DFT results

Task: estimate the r2SCAN+rVV10 result for Zr(NMe2)4 adsorbed on bare Pt(111) (coverage 0.94 per nm², intact).
Answer: net atoms-in-molecules (Bader) charge on the adsorbate 0.64 e and Φ(with adsorbate) − Φ(without adsorbate) -1.87 eV

Task: estimate the rev-vdW-DF2 result for Ni(Me-amd)2 adsorbed on Al/Ni-terminated NiAl(110) precovered with 1.8 CH3CH(CH2)CH3 per nm² (1.64 nm² cell, Me-amd: N,N'-dimethylacetamidinate).
Answer: net QTAIM charge on the adsorbate -1.73 e, change in surface work function after adsorption -0.69 eV and highest adsorbate normal-mode frequency (harmonic approximation) 3075 cm^-1

Q: What does rev-vdW-DF2 give for the AlI adsorbate on the CoAl(110) slab with mixed Al–Co termination and a pre-existing O adlayer of 6.6 atoms/nm² (surface cell area 0.91 nm²)?
A: The net QTAIM charge on the adsorbate is 1.45 e, the change in surface work function after adsorption is -0.31 eV and the highest adsorbate normal-mode frequency (harmonic approximation) is 506 cm^-1.

Q: What does r2SCAN+rVV10 give for AsH3 on clean InP(110) (molecularly adsorbed at 0.68 per nm²)?
A: The net atoms-in-molecules (Bader) charge on the adsorbate is 0.11 e and the vacuum-level change caused by the adsorbate is -0.44 eV.

Q: What does rev-vdW-DF2 give for Sc(MeCp)3 adsorbed on Al/Sc-terminated Al3Sc(111) precovered with 15.3 Al per nm² (2.03 nm² cell) (remark: the surface itself rearranges)?
A: The net QTAIM charge on the adsorbate is -0.13 e, the change in surface work function after adsorption is -1.06 eV and the highest adsorbate normal-mode frequency (harmonic approximation) is 3160 cm^-1.

Task: estimate the rev-vdW-DF2 result for adsorbed TaI5 on the aluminum-terminated (110) surface of Al3Ta already bearing 3.6 CH3CH(CH2)CH3 per square nanometer (surface cell area 1.4 nm²) (remark: the layer rearranges into a higher form than its reference, and a lower one may exist).
Answer: net QTAIM charge on the adsorbate -0.12 e, change in surface work function after adsorption 0.25 eV and highest adsorbate normal-mode frequency (harmonic approximation) 210 cm^-1

Q: What does rev-vdW-DF2 give for atomic H on Al–Rh-terminated RhAl(110) in the presence of 4.9 adsorbed AlCl per nm² (surface cell area 1.01 nm²)?
A: The net QTAIM charge on the adsorbate is -0.32 e, the change in surface work function after adsorption is -0.07 eV and the highest adsorbate normal-mode frequency (harmonic approximation) is 1076 cm^-1.

Task: estimate the r2SCAN+rVV10 result for MoO2Cl2 adsorbed on single-layer MoSe2 without a substrate (molecularly adsorbed at 0.66 per nm²).
Answer: net atoms-in-molecules (Bader) charge on the adsorbate -0.04 e and vacuum-level change caused by the adsorbate 0.15 eV

Task: estimate the rev-vdW-DF2 result for Al(CH3)2 adsorbed on Al-terminated RuAl(100) precovered with 14.9 F per nm² (1.07 nm² cell) (remark: the surface itself rearranges).
Answer: net QTAIM charge on the adsorbate 0.95 e, change in surface work function after adsorption -0.45 eV and highest adsorbate normal-mode frequency (harmonic approximation) 3013 cm^-1

Task: estimate the rev-vdW-DF2 result for the MoCl4 adsorbate on a tetragonal MoSi2(112) slab with Si termination and a pre-existing Si adlayer of 16.9 atoms/nm² (surface cell area 1.24 nm²) (remark: the surface itself rearranges; the layer rearranges into a lower form than its reference; the layer has a lower arrangement that the search missed).
Answer: net QTAIM charge on the adsorbate -1.29 e, change in surface work function after adsorption 0.48 eV and highest adsorbate normal-mode frequency (harmonic approximation) 350 cm^-1

Q: What does rev-vdW-DF2 give for I* on Ni-terminated delta-Ni2Si(100), axes b < a < c, pre-covered by 5.7 Cl*/nm² (surface cell area 1.05 nm²)?
A: The net QTAIM charge on the adsorbate is -0.14 e, the change in surface work function after adsorption is -0.18 eV and the highest adsorbate normal-mode frequency (harmonic approximation) is 133 cm^-1.

Q: What does rev-vdW-DF2 give for SiH3SiH2* on Si-terminated C54-TiSi2(111) precovered by F* at 15.4 nm⁻² (surface cell area 1.36 nm²) (remark: the surface itself rearranges; the layer rearranges into a lower form than its reference; the layer has a lower arrangement that the search missed; may include a further rebuilding of the surface)?
A: The net QTAIM charge on the adsorbate is 0.63 e, the change in surface work function after adsorption is -0.95 eV and the highest adsorbate normal-mode frequency (harmonic approximation) is 2208 cm^-1.

Q: What does rev-vdW-DF2 give for SiH3* on Co/Si-terminated CoSi(100) bearing 3.2 pre-adsorbed N,N′-dimethylacetamidinate (Me-amd) ligands per nm² (1.56 nm² cell, Me-amd: N,N'-dimethylacetamidinate) (remark: the layer has a lower arrangement that the search missed)?
A: The net QTAIM charge on the adsorbate is -0.16 e, the change in surface work function after adsorption is 0.30 eV and the highest adsorbate normal-mode frequency (harmonic approximation) is 2073 cm^-1.

Q: What does rev-vdW-DF2 give for Hf(cyclo[CCHCHCHCH])(CH3)2Cp adsorbed on Hf/N-terminated HfN(100)?
A: The net QTAIM charge on the adsorbate is -1.26 e, the work function change upon adsorption at one adsorbate per 1.54 nm² is 0.24 eV and the highest adsorbate normal-mode frequency (harmonic approximation) is 3157 cm^-1.

Task: estimate the r2SCAN+rVV10 result for WCl5 adsorbed on W(110), with half a layer of O in threefold hollows (2×1) (coverage 0.88 per nm², intact) (remark: partly dissociated, with a bond stretched by over 18%; at best metastable, as a reacted form is lower in r2SCAN+rVV10).
Answer: net atoms-in-molecules (Bader) charge on the adsorbate -0.52 e, Φ(with adsorbate) − Φ(without adsorbate) 0.49 eV and unsigned net spin moment of the adsorbate by Hirshfeld population analysis 1.77 μ_B

Q: What does r2SCAN+rVV10 give for HfCp2Cl2 adsorbed on bare RuO2(110) (coverage 0.85 per nm², intact) (remark: partly dissociated, with a bond stretched by over 18%; the slab's magnetism is unchecked; the slab's magnetism is probably much exaggerated; at best metastable, as a reacted form is lower in r2SCAN+rVV10)?
A: The net atoms-in-molecules (Bader) charge on the adsorbate is 1.06 e, the Φ(with adsorbate) − Φ(without adsorbate) is -1.28 eV and the unsigned net spin moment of the adsorbate by Hirshfeld population analysis is 0.07 μ_B.

Task: estimate the rev-vdW-DF2 result for the H2 adsorbate on a tetragonal WSi2(112) slab with Si termination and a pre-existing Si adlayer of 14.5 atoms/nm² (surface cell area 1.24 nm²) (remark: the surface itself rearranges; the layer rearranges into a lower form than its reference; an adsorbed state may be short-lived; the search may have missed a lower arrangement of the layer).
Answer: net QTAIM charge on the adsorbate -0.01 e, change in surface work function after adsorption 0.04 eV and highest adsorbate normal-mode frequency (harmonic approximation) 4262 cm^-1

Q: What does r2SCAN+rVV10 give for SiMe3(NHSiMe3) adsorbed on hydroxylated hexagonal La2O3(0001), with 10.0 OH per nm² (coverage 0.83 per nm², intact) (remark: one of several forms of this termination; the surface is metastable, as it has a lower form; a bond of the surface opens)?
A: The net atoms-in-molecules (Bader) charge on the adsorbate is -0.04 e and the vacuum-level change caused by the adsorbate is 0.37 eV.

Task: estimate the rev-vdW-DF2 result for HF adsorbed on CsCl-type RuSi(110), Ru/Si termination, F precoverage 12.3 nm⁻² (surface cell area 0.97 nm²) (remark: the surface itself rearranges; the layer rearranges into a lower form than its reference; the layer has a lower arrangement that the search missed; may include a further rebuilding of the surface).
Answer: net QTAIM charge on the adsorbate 0.02 e, change in surface work function after adsorption -0.24 eV and highest adsorbate normal-mode frequency (harmonic approximation) 3576 cm^-1

Task: estimate the rev-vdW-DF2 result for Si2H6 adsorbed on F-precovered (15.7 nm⁻²) Si-terminated TaSi2(10-12) (surface cell area 1.53 nm²) (remark: the surface itself rearranges; the layer rearranges into a lower form than its reference; it may split as it lands; the layer has a lower arrangement that the search missed; the search may have missed a lower arrangement of the layer; may include a further rebuilding of the surface).
Answer: net QTAIM charge on the adsorbate 0.12 e, change in surface work function after adsorption -0.57 eV and highest adsorbate normal-mode frequency (harmonic approximation) 2196 cm^-1

Task: estimate the r2SCAN+rVV10 result for CH4 adsorbate on c(2×2) Cl/Cu(100), 0.5 ML Cl at fourfold hollows (molecularly adsorbed at 0.99 per nm²).
Answer: net atoms-in-molecules (Bader) charge on the adsorbate 0.00 e and Φ(with adsorbate) − Φ(without adsorbate) -0.02 eV

Task: estimate the r2SCAN+rVV10 result for SiHCl3 adsorbed on fluorinated anatase TiO2(101), with 5.2 terminal F and 5.2 bridging F per nm² (molecularly adsorbed at 0.86 per nm²).
Answer: net atoms-in-molecules (Bader) charge on the adsorbate 0.04 e and vacuum-level change caused by the adsorbate -0.28 eV

Task: estimate the rev-vdW-DF2 result for Ir(MeCp)(chd) adsorbed on Ir(211) precovered with 7.7 NH per nm² (1.82 nm² cell, chd: 1,3-cyclohexadiene) (remark: an adsorbate's ring lies on the surface, and has nearly left its metal).
Answer: net QTAIM charge on the adsorbate 0.00 e, change in surface work function after adsorption -0.14 eV and highest adsorbate normal-mode frequency (harmonic approximation) 3109 cm^-1

Task: estimate the r2SCAN+rVV10 result for CF4 on fluorinated bixbyite In2O3(111) (3.4 bridging F/nm²) (molecularly adsorbed at 0.56 per nm²).
Answer: net atoms-in-molecules (Bader) charge on the adsorbate -0.02 e and vacuum-level change caused by the adsorbate -0.20 eV